DFT-r2SCAN gives H_i in a-In-Ga-O (In:Ga = 1:5) (charge state -1, H bonded to Ga (1.66 Å) and In (2.29 Å), closest O 2.43 Å away from H) (remark: a learned potential made the glass; this method's wavenumbers just missed their lab check) a frequency of the highest harmonic H mode of 1538 cm-1 and a Bader charge of H of -0.49 e.